When SrBaI2Cl2 [#160] is calculated with vdW-DF3-opt1 (remark: doubtful: the cell and its end members may not have kept one structure), the mixing enthalpy with respect to R-3m BaSrCl4 and R-3m BaSrI4 is 81.72 meV atom⁻¹.
We ran SevenNet-l3i5 (machine-learned potential) on BaSrICl3 [R3m] (remark: doubtful: the cell and its end members may not have kept one structure) and found that its mixing enthalpy with respect to R-3m BaSrCl4 and R-3m BaSrI4 is 7.873 meV atom⁻¹.